Relaxed structures from a DFT study of interstitial Cl at the perfect screw dislocation in Ge (Fd-3m)

They can include metastable forms and reference structures, such as a clean host or a free molecule. Learned potentials proposed many of the starting structures, and made any amorphous part.

The host after the guest has left (Ge576), relaxed in r2SCAN:
576
Lattice="21.2816 -19.7002 2.0054 20.7081 19.7002 -2.014 0 0 16.0607" pbc="T T T"
Ge 30.165 10.244 -0.891
Ge 13.864 6.895 -0.665
Ge 27.819 7.036 -0.68
Ge 13.867 9.352 -0.74
Ge 27.822 9.487 -0.705
Ge 16.189 10.177 -0.604
Ge 16.196 12.629 -0.598
Ge 25.475 13.597 -0.585
Ge 18.545 6.128 -0.482
Ge 25.511 6.191 -0.494
Ge 20.857 6.976 -0.454
Ge 20.847 9.435 -0.515
Ge 23.161 10.286 -0.54
Ge 23.157 12.747 -0.511
Ge 18.503 13.489 -0.5
Ge 18.492 15.947 -0.395
Ge 20.795 16.808 -0.352
Ge 23.226 2.883 -0.261
Ge 18.573 3.67 -0.328
Ge 25.534 3.733 -0.321
Ge 20.746 19.262 -0.121
Ge 16.447 0.368 -0.029
Ge 23.283 0.425 -0.046
Ge 34.098 2.542 -0.032
Ge 14.19 -0.487 0.051
Ge 5.848 0.474 0.063
Ge 36.244 3.631 0.185
Ge 30.095 0.55 0.331
Ge 5.73 2.922 0.334
Ge 25.752 -3.67 0.412
Ge 14.113 -2.951 0.376
Ge 28.072 -2.824 0.552
Ge 8.058 3.667 0.605
Ge 11.832 -3.885 0.677
Ge 8.047 6.145 0.717
Ge 11.818 -6.306 0.766
Ge 30.457 -6.978 0.855
Ge 10.355 9.412 0.998
Ge 9.465 -6.989 1.147
Ge 10.36 6.946 1.081
Ge 31.352 6.895 1.108
Ge 31.36 9.387 1.067
Ge 32.775 -6.181 1.196
Ge 12.691 10.183 1.22
Ge 32.779 -3.703 1.277
Ge 28.971 6.285 1.329
Ge 26.658 10.299 1.339
Ge 7.059 -2.764 1.444
Ge 12.752 2.79 1.401
Ge 15.046 6.098 1.395
Ge 17.358 9.387 1.432
Ge 26.662 12.766 1.372
Ge 15.024 13.429 1.39
Ge 35.136 -3.011 1.482
Ge 29.027 3.871 1.481
Ge 17.365 6.93 1.497
Ge 24.341 7.012 1.51
Ge 24.334 9.472 1.454
Ge 19.672 10.233 1.487
Ge 19.666 12.69 1.511
Ge 21.977 13.54 1.516
Ge 4.746 -3.636 1.558
Ge 15.067 3.636 1.553
Ge 22.029 6.159 1.565
Ge 21.952 15.997 1.637
Ge 10.756 -0.571 1.67
Ge 35.075 -0.575 1.697
Ge 19.744 2.843 1.715
Ge 26.731 2.912 1.687
Ge 22.042 3.699 1.711
Ge 37.372 0.335 1.867
Ge 2.314 0.433 1.946
Ge 17.538 -0.468 2.041
Ge 24.384 -0.405 2.018
Ge 12.973 0.362 1.963
Ge 19.838 0.39 1.994
Ge 26.649 0.445 1.955
Ge 6.977 -0.332 2.1
Ge 37.41 2.793 2.139
Ge 20.119 -16.853 2.161
Ge 22.403 -15.987 2.228
Ge 22.236 -3.709 2.305
Ge 17.59 -2.925 2.28
Ge 4.575 3.74 2.349
Ge 22.331 -13.531 2.403
Ge 19.95 -7.012 2.436
Ge 22.265 -6.166 2.445
Ge 15.283 -3.771 2.386
Ge 24.543 -2.853 2.353
Ge 17.651 -12.781 2.462
Ge 24.642 -12.687 2.489
Ge 17.64 -10.318 2.525
Ge 24.634 -10.228 2.531
Ge 19.96 -9.472 2.475
Ge 15.293 -6.23 2.528
Ge 15.321 -13.62 2.567
Ge 26.953 -6.927 2.612
Ge 10.621 -2.892 2.619
Ge 26.95 -9.384 2.674
Ge 29.308 -3.655 2.684
Ge 9.204 3.005 2.746
Ge 12.971 -9.515 2.763
Ge 12.978 -7.06 2.76
Ge 29.291 -6.13 2.801
Ge 9.107 0.597 3.036
Ge 30.1 0.61 2.976
Ge 30.147 10.298 3.085
Ge 33.975 -7.065 3.206
Ge 8.282 -6.106 3.197
Ge 11.547 6.107 3.162
Ge 32.493 6.129 3.164
Ge 8.307 -3.638 3.293
Ge 31.63 -2.9 3.309
Ge 11.553 3.637 3.308
Ge 13.859 9.389 3.285
Ge 27.823 9.492 3.331
Ge 13.869 6.924 3.359
Ge 27.82 7.032 3.39
Ge 16.186 10.198 3.421
Ge 16.18 12.656 3.435
Ge 25.475 13.581 3.414
Ge 36.315 -3.829 3.487
Ge 30.072 2.988 3.51
Ge 18.54 6.115 3.53
Ge 25.502 6.198 3.521
Ge 20.846 9.425 3.496
Ge 23.161 10.274 3.471
Ge 23.159 12.733 3.499
Ge 18.495 13.499 3.522
Ge 38.607 -2.942 3.628
Ge 3.545 -2.839 3.621
Ge 16.257 2.807 3.62
Ge 20.852 6.967 3.555
Ge 18.476 15.958 3.634
Ge 23.209 2.881 3.736
Ge 18.566 3.657 3.681
Ge 25.504 3.738 3.653
Ge 20.781 16.815 3.675
Ge 38.581 -0.483 3.842
Ge 34.071 0.205 3.803
Ge 27.977 -0.347 3.91
Ge 40.876 0.383 3.918
Ge 20.71 19.269 3.935
Ge 3.388 -0.395 3.954
Ge 21.003 -0.435 4.032
Ge 16.308 0.361 3.992
Ge 23.286 0.427 4.012
Ge 5.643 0.461 4.048
Ge 13.989 -0.499 4.099
Ge 23.567 -16.814 4.214
Ge 18.975 -16.032 4.193
Ge 31.8 -0.574 4.235
Ge 36.315 3.653 4.181
Ge 32.223 3.893 4.219
Ge 18.76 -3.746 4.304
Ge 21.066 -2.891 4.281
Ge 18.851 -13.578 4.433
Ge 21.162 -12.724 4.426
Ge 18.782 -6.206 4.438
Ge 25.743 -3.649 4.425
Ge 14.11 -2.947 4.389
Ge 5.724 2.922 4.364
Ge 25.813 -13.505 4.499
Ge 21.143 -10.265 4.482
Ge 23.461 -9.422 4.524
Ge 16.466 -7.05 4.521
Ge 23.451 -6.961 4.477
Ge 28.061 -2.788 4.544
Ge 34.211 2.531 4.515
Ge 16.464 -9.515 4.556
Ge 25.771 -6.116 4.575
Ge 11.775 -3.69 4.649
Ge 14.12 -12.828 4.671
Ge 28.131 -12.691 4.68
Ge 14.14 -10.359 4.717
Ge 28.126 -10.235 4.698
Ge 7.999 3.857 4.669
Ge 8.001 6.276 4.75
Ge 11.771 -6.167 4.763
Ge 30.458 -6.996 4.877
Ge 30.453 -9.455 4.953
Ge 10.359 9.422 5.015
Ge 9.448 -6.942 5.14
Ge 10.355 6.962 5.091
Ge 31.283 7.135 5.113
Ge 31.297 9.556 5.079
Ge 32.811 -6.309 5.199
Ge 32.824 -3.891 5.261
Ge 12.688 10.202 5.267
Ge 7.072 -2.809 5.423
Ge 12.765 2.751 5.447
Ge 15.046 6.08 5.408
Ge 29 6.178 5.366
Ge 17.362 9.379 5.443
Ge 26.642 10.325 5.351
Ge 26.647 12.779 5.391
Ge 15.016 13.453 5.444
Ge 35.153 -3.076 5.495
Ge 28.848 3.688 5.533
Ge 17.367 6.919 5.51
Ge 24.329 7.009 5.526
Ge 24.331 9.469 5.47
Ge 19.677 10.229 5.5
Ge 19.674 12.689 5.521
Ge 21.988 13.541 5.526
Ge 4.755 -3.66 5.557
Ge 15.078 3.613 5.571
Ge 22.02 6.162 5.578
Ge 21.968 16 5.644
Ge 35.263 -0.66 5.737
Ge 9.079 0.548 5.677
Ge 19.743 2.846 5.725
Ge 26.569 2.913 5.715
Ge 22.042 3.704 5.72
Ge 37.471 0.347 5.885
Ge 26.823 0.467 5.94
Ge 17.536 -0.467 6.005
Ge 6.86 -0.383 5.964
Ge 24.508 -0.403 6.028
Ge 2.3 0.431 6.022
Ge 19.818 0.391 5.98
Ge 12.856 0.318 6.128
Ge 20.135 -16.86 6.171
Ge 22.415 -15.997 6.239
Ge 37.466 2.818 6.153
Ge 22.244 -3.7 6.324
Ge 17.586 -2.92 6.285
Ge 22.339 -13.54 6.42
Ge 15.282 -3.766 6.402
Ge 24.555 -2.848 6.379
Ge 4.553 3.738 6.373
Ge 17.673 -12.765 6.481
Ge 24.649 -12.693 6.506
Ge 17.653 -10.305 6.542
Ge 24.633 -10.236 6.547
Ge 19.969 -9.461 6.492
Ge 19.957 -7.003 6.455
Ge 15.297 -6.222 6.532
Ge 22.273 -6.158 6.463
Ge 15.36 -13.612 6.59
Ge 26.945 -6.957 6.621
Ge 9.211 2.871 6.614
Ge 12.953 -9.482 6.745
Ge 26.957 -9.422 6.683
Ge 12.972 -7.026 6.72
Ge 29.262 -3.669 6.67
Ge 29.267 -6.139 6.81
Ge 10.625 -3.023 6.783
Ge 32.104 3.968 6.776
Ge 31.701 -0.596 6.862
Ge 10.726 -0.614 7.061
Ge 34.079 2.584 7.05
Ge 32.452 6.343 7.088
Ge 30.127 10.33 7.141
Ge 8.265 -6.111 7.222
Ge 31.609 -3.008 7.176
Ge 11.528 6.101 7.169
Ge 33.969 -7.042 7.273
Ge 8.271 -3.646 7.338
Ge 11.517 3.628 7.292
Ge 13.868 9.351 7.292
Ge 27.808 9.505 7.325
Ge 13.865 6.894 7.366
Ge 27.795 7.054 7.353
Ge 16.191 10.176 7.433
Ge 16.196 12.629 7.442
Ge 25.481 13.594 7.442
Ge 36.287 -3.794 7.547
Ge 18.549 6.124 7.549
Ge 25.49 6.199 7.535
Ge 20.852 9.432 7.515
Ge 23.167 10.281 7.489
Ge 23.164 12.742 7.518
Ge 18.503 13.49 7.532
Ge 3.571 -2.845 7.624
Ge 33.916 0.214 7.589
Ge 16.279 2.815 7.647
Ge 30.019 2.969 7.59
Ge 20.86 6.973 7.576
Ge 18.489 15.95 7.637
Ge 38.587 -2.931 7.663
Ge 18.582 3.668 7.701
Ge 25.454 3.743 7.713
Ge 20.794 16.807 7.681
Ge 23.173 2.882 7.767
Ge 38.54 -0.474 7.902
Ge 20.737 19.262 7.91
Ge 3.533 -0.396 7.975
Ge 20.977 -0.435 8.022
Ge 16.45 0.37 8.001
Ge 23.275 0.425 7.98
Ge 40.823 0.391 7.972
Ge 14.193 -0.482 8.08
Ge 27.879 -0.366 8.067
Ge 5.847 0.472 8.096
Ge 36.091 3.603 8.092
Ge 19.017 -16.029 8.216
Ge 23.532 -16.812 8.259
Ge 18.754 -3.736 8.315
Ge 21.059 -2.888 8.293
Ge 18.863 -13.579 8.447
Ge 21.167 -12.722 8.44
Ge 25.753 -3.664 8.443
Ge 14.115 -2.944 8.406
Ge 30.098 0.596 8.354
Ge 5.73 2.919 8.374
Ge 25.813 -13.505 8.527
Ge 21.147 -10.265 8.496
Ge 23.462 -9.422 8.54
Ge 16.463 -7.035 8.535
Ge 23.451 -6.964 8.494
Ge 18.778 -6.195 8.451
Ge 16.465 -9.493 8.564
Ge 25.771 -6.126 8.588
Ge 28.071 -2.807 8.584
Ge 8.059 3.668 8.64
Ge 14.121 -12.761 8.66
Ge 28.124 -12.669 8.749
Ge 14.133 -10.296 8.717
Ge 28.123 -10.216 8.745
Ge 11.834 -3.873 8.707
Ge 8.048 6.146 8.749
Ge 11.815 -6.291 8.798
Ge 30.455 -6.974 8.886
Ge 30.459 -9.442 8.97
Ge 10.356 9.414 9.027
Ge 10.36 6.947 9.112
Ge 31.317 9.525 9.102
Ge 9.448 -6.929 9.175
Ge 32.769 -6.167 9.225
Ge 31.298 7.094 9.153
Ge 12.692 10.188 9.248
Ge 32.759 -3.683 9.305
Ge 12.758 2.791 9.431
Ge 15.049 6.097 9.426
Ge 28.953 6.318 9.359
Ge 26.655 10.307 9.376
Ge 26.662 12.773 9.408
Ge 15.013 13.464 9.411
Ge 35.084 -2.905 9.517
Ge 7.066 -2.771 9.471
Ge 28.873 3.901 9.536
Ge 17.37 6.924 9.528
Ge 24.337 7.015 9.547
Ge 17.363 9.38 9.462
Ge 24.334 9.474 9.49
Ge 19.677 10.23 9.517
Ge 19.671 12.688 9.538
Ge 21.983 13.536 9.545
Ge 4.752 -3.64 9.585
Ge 15.074 3.636 9.583
Ge 22.027 6.16 9.6
Ge 10.76 -0.569 9.701
Ge 26.631 2.927 9.719
Ge 21.959 15.993 9.663
Ge 34.964 -0.43 9.754
Ge 19.741 2.843 9.755
Ge 22.034 3.7 9.758
Ge 37.304 0.358 9.902
Ge 24.376 -0.406 10.046
Ge 2.307 0.431 9.979
Ge 12.977 0.364 9.994
Ge 19.84 0.39 10.025
Ge 26.632 0.456 9.982
Ge 17.54 -0.465 10.072
Ge 6.984 -0.338 10.127
Ge 20.074 -16.854 10.238
Ge 37.161 2.805 10.171
Ge 22.372 -15.992 10.29
Ge 22.233 -3.71 10.336
Ge 17.593 -2.921 10.31
Ge 22.327 -13.534 10.44
Ge 15.286 -3.762 10.415
Ge 24.538 -2.853 10.383
Ge 4.569 3.738 10.388
Ge 17.638 -12.791 10.479
Ge 24.639 -12.69 10.523
Ge 17.635 -10.324 10.547
Ge 19.955 -9.476 10.502
Ge 19.948 -7.015 10.465
Ge 22.263 -6.168 10.476
Ge 15.311 -13.645 10.57
Ge 24.632 -10.23 10.564
Ge 26.951 -6.927 10.644
Ge 15.297 -6.218 10.556
Ge 26.948 -9.385 10.706
Ge 29.299 -3.653 10.713
Ge 10.624 -2.889 10.654
Ge 32.416 3.688 10.66
Ge 12.967 -9.49 10.794
Ge 12.983 -7.042 10.789
Ge 29.287 -6.128 10.832
Ge 9.212 3.006 10.775
Ge 30.077 0.657 11.01
Ge 32.477 6.119 11.036
Ge 9.11 0.599 11.066
Ge 33.974 -7.058 11.23
Ge 8.281 -6.095 11.248
Ge 11.549 6.109 11.192
Ge 30.143 10.321 11.158
Ge 8.308 -3.63 11.334
Ge 31.613 -2.89 11.343
Ge 11.559 3.638 11.338
Ge 13.86 9.392 11.311
Ge 30.151 3.065 11.428
Ge 13.871 6.926 11.387
Ge 27.813 7.05 11.419
Ge 27.818 9.507 11.374
Ge 16.187 10.202 11.44
Ge 16.18 12.66 11.443
Ge 36.289 -3.78 11.496
Ge 20.848 9.425 11.53
Ge 23.162 10.274 11.508
Ge 23.161 12.733 11.532
Ge 18.496 13.502 11.543
Ge 25.476 13.58 11.45
Ge 3.553 -2.843 11.648
Ge 18.543 6.113 11.564
Ge 25.501 6.205 11.56
Ge 20.854 6.966 11.591
Ge 18.479 15.962 11.648
Ge 38.595 -2.928 11.651
Ge 16.26 2.807 11.656
Ge 18.568 3.656 11.722
Ge 25.494 3.746 11.716
Ge 20.785 16.816 11.695
Ge 23.205 2.885 11.791
Ge 38.559 -0.467 11.851
Ge 27.969 -0.336 11.933
Ge 33.956 0.385 11.927
Ge 40.858 0.39 11.942
Ge 20.718 19.271 11.947
Ge 3.394 -0.399 11.979
Ge 16.31 0.361 12.025
Ge 23.287 0.428 12.045
Ge 13.992 -0.499 12.131
Ge 21.004 -0.434 12.065
Ge 5.65 0.454 12.075
Ge 18.804 -16.038 12.232
Ge 23.556 -16.816 12.257
Ge 18.761 -3.745 12.335
Ge 21.066 -2.889 12.313
Ge 31.749 -0.566 12.285
Ge 36.054 3.636 12.322
Ge 14.113 -2.946 12.421
Ge 5.736 2.917 12.389
Ge 18.822 -13.581 12.459
Ge 25.811 -13.507 12.532
Ge 21.142 -12.734 12.455
Ge 21.132 -10.272 12.511
Ge 16.468 -7.047 12.548
Ge 23.447 -6.964 12.508
Ge 18.783 -6.204 12.467
Ge 25.741 -3.648 12.455
Ge 33.729 2.813 12.522
Ge 16.464 -9.509 12.576
Ge 23.452 -9.427 12.555
Ge 25.767 -6.116 12.605
Ge 28.056 -2.779 12.571
Ge 14.109 -12.82 12.66
Ge 28.13 -12.691 12.712
Ge 14.149 -10.359 12.732
Ge 28.126 -10.235 12.728
Ge 11.778 -3.688 12.683
Ge 8.007 3.857 12.696
Ge 11.773 -6.165 12.801
Ge 8.004 6.276 12.779
Ge 30.46 -6.993 12.905
Ge 30.454 -9.453 12.982
Ge 10.361 9.423 13.044
Ge 10.356 6.962 13.12
Ge 31.321 7.002 13.08
Ge 31.331 9.455 13.096
Ge 9.448 -6.926 13.202
Ge 32.815 -6.304 13.226
Ge 32.825 -3.884 13.282
Ge 12.69 10.202 13.294
Ge 15.045 6.081 13.437
Ge 29.011 6.172 13.38
Ge 26.642 10.327 13.394
Ge 26.646 12.781 13.431
Ge 35.138 -3.021 13.512
Ge 7.074 -2.814 13.464
Ge 12.765 2.751 13.478
Ge 28.976 3.693 13.519
Ge 17.365 6.923 13.538
Ge 17.359 9.383 13.467
Ge 24.331 9.471 13.509
Ge 19.674 10.232 13.528
Ge 19.671 12.692 13.546
Ge 15.022 13.448 13.451
Ge 4.756 -3.661 13.59
Ge 15.076 3.614 13.602
Ge 22.024 6.163 13.616
Ge 24.334 7.011 13.566
Ge 21.986 13.544 13.555
Ge 35.259 -0.583 13.732
Ge 9.08 0.546 13.706
Ge 26.669 2.917 13.73
Ge 21.966 16.003 13.67
Ge 19.746 2.846 13.769
Ge 22.048 3.704 13.772
Ge 37.483 0.344 13.922
Ge 17.536 -0.469 14.038
Ge 6.863 -0.386 13.997
Ge 2.307 0.431 14.041
Ge 19.819 0.39 14.015
Ge 26.829 0.465 13.966
Ge 24.511 -0.399 14.06
Ge 20.056 -16.853 14.181
Ge 12.856 0.317 14.159
Ge 37.385 2.801 14.176
Ge 22.364 -15.998 14.261
Ge 17.585 -2.923 14.316
Ge 22.325 -13.541 14.447
Ge 15.281 -3.773 14.434
Ge 22.244 -3.7 14.355
Ge 24.556 -2.846 14.409
Ge 4.558 3.738 14.386
Ge 17.648 -12.769 14.501
Ge 24.641 -12.696 14.535
Ge 19.961 -9.465 14.522
Ge 19.954 -7.006 14.484
Ge 22.271 -6.159 14.493
Ge 15.328 -13.608 14.605
Ge 17.642 -10.309 14.567
Ge 24.628 -10.238 14.576
Ge 15.295 -6.231 14.562
Ge 9.213 2.87 14.642
Ge 26.954 -9.423 14.712
Ge 26.946 -6.957 14.65
Ge 29.269 -3.669 14.696
Ge 12.964 -9.507 14.77
Ge 12.973 -7.046 14.751
Ge 29.27 -6.139 14.838
Ge 10.624 -3.026 14.817
Ge 31.718 -0.611 14.92
Ge 32.416 3.685 14.86
Ge 32.516 6.146 15.018
Ge 10.726 -0.616 15.091
Ge 31.625 -3.024 15.212
Ge 11.527 6.101 15.199
Ge 33.972 -7.042 15.298
Ge 8.268 -6.117 15.279
Ge 11.516 3.629 15.321
Ge 8.271 -3.649 15.386
Ge 36.302 -3.804 15.537
Ge 30.145 2.888 15.546
Ge 38.601 -2.938 15.681
Ge 3.569 -2.843 15.653
Ge 33.962 0.151 15.673
Ge 16.272 2.814 15.678
Ge 38.577 -0.484 15.923
Ge 3.534 -0.394 16.001
Ge 40.852 0.389 15.988
Ge 20.981 -0.434 16.055
Ge 27.871 -0.39 16.092
Ge 18.956 -16.028 16.243
Ge 23.537 -16.81 16.26
Ge 18.754 -3.739 16.346
Ge 21.06 -2.888 16.324
Ge 18.841 -13.575 16.472
Ge 21.154 -12.726 16.468
Ge 21.14 -10.269 16.525
Ge 23.449 -6.968 16.524
Ge 18.776 -6.199 16.482
Ge 25.813 -13.505 16.552
Ge 16.465 -9.504 16.597
Ge 23.457 -9.426 16.569
Ge 16.46 -7.044 16.567
Ge 25.769 -6.132 16.617
Ge 14.144 -12.786 16.679
Ge 28.125 -12.669 16.777
Ge 14.135 -10.317 16.753
Ge 28.123 -10.217 16.773
Ge 30.459 -9.445 16.999
